Computed values

In$_{6}$S$_{7}$ (P2$_{1}$/m); r2SCAN; ΔE(VB1–VB2) 0.49 eV
Sr$_{2}$Pb$_{3}$O$_{8}$ (C2/m); r2SCAN; ΔE(VB1–VB2) 0.00 eV
Al(IO$_{3}$)$_{3}$ (P6$_{3}$); r2SCAN; ΔE(VB1–VB2) 0.00 eV
Na$_{2}$In$_{2}$Se$_{3}$S (C2); r²SCAN+rVV10; ΔE(VB1–VB2) 0.36 eV
LaHgO$_{2}$Cl (P2$_{1}$/m); r2SCAN; ΔE(VB1–VB2) 0.06 eV
C10H11CdNO8 (P-1); r²SCAN+rVV10; ΔE(VB1–VB2) 0.26 eV
Mg$_{2}$NiO$_{4}$ (Imma); r²SCAN+U; ΔE(VB1–VB2) 0.11 eV
AcMgIO6 (P312); r2SCAN; ΔE(VB1–VB2) 0.03 eV
Ga$_{2}$Se$_{3}$ (I4$_{1}$md); r²SCAN+rVV10; ΔE(VB1–VB2) 0.00 eV
Rb2NaAsF6 (Fm-3m); r2SCAN; ΔE(VB1–VB2) 2.62 eV
KTlSr2Br6 (R3); r²SCAN+rVV10; ΔE(VB1–VB2) 0.56 eV
Sr$_{2}$BiNbO$_{6}$ (Pn$\bar{3}$); r2SCAN; ΔE(VB1–VB2) 0.03 eV
KLiSnF$_{4}$ (P2$_{1}$/m); r2SCAN; ΔE(VB1–VB2) 1.24 eV
CdIn$_{4}$As$_{4}$Se (R3m); r²SCAN+rVV10; ΔE(VB1–VB2) 0.00 eV
FrOCN (Ima2); r2SCAN; ΔE(VB1–VB2) 0.00 eV
LaSiBO$_{5}$ (P3$_{1}$); r2SCAN; ΔE(VB1–VB2) 0.48 eV
K$_{4}$TiS$_{4}$ (P4$_{2}$/nmc); r²SCAN+rVV10; ΔE(VB1–VB2) 0.00 eV
Ba$_{5}$Sb$_{3}$F (I4/mcm); r²SCAN+rVV10; ΔE(VB1–VB2) 0.00 eV
Cs$_{2}$PdH$_{6}$ (Fm$\bar{3}$m); r2SCAN; ΔE(VB1–VB2) 0.00 eV
tetragonal HgLi₂GeO₄ (#121); r2SCAN; ΔE(VB1–VB2) 0.82 eV
BaMg2O3 (Immm); r2SCAN; ΔE(VB1–VB2) 0.41 eV
LiCd4Ge5O14(OH) (P-1); r2SCAN; ΔE(VB1–VB2) 0.01 eV
Ni2In-type SrF$_{2}$; r2SCAN; ΔE(VB1–VB2) 0.44 eV
BaLaCuO3 (Cmcm); r2SCAN; ΔE(VB1–VB2) 0.00 eV
triclinic C₆H₄AgN₃O₃ (P-1, #2); r²SCAN+rVV10; ΔE(VB1–VB2) 0.16 eV
TlLa$_{2}$SbO$_{7}$ (Imma); r2SCAN; ΔE(VB1–VB2) 0.40 eV
Cs$_{2}$CaV$_{2}$O$_{7}$ (P2$_{1}$/c); r2SCAN; ΔE(VB1–VB2) 0.00 eV
Ac$_{2}$TeSe$_{2}$ (P$\bar{3}$m1); r²SCAN+rVV10; ΔE(VB1–VB2) 0.45 eV
AgHg3SbO6 (R-3c); r2SCAN; ΔE(VB1–VB2) 0.00 eV
Tl2InGaBr6 (R-3); r²SCAN+rVV10; ΔE(VB1–VB2) 1.06 eV
KCeAgS$_{3}$ (Cmcm); r²SCAN+rVV10; ΔE(VB1–VB2) 0.00 eV
Cs3Ho2ScTe6 (C2/m); r²SCAN+rVV10; ΔE(VB1–VB2) 0.00 eV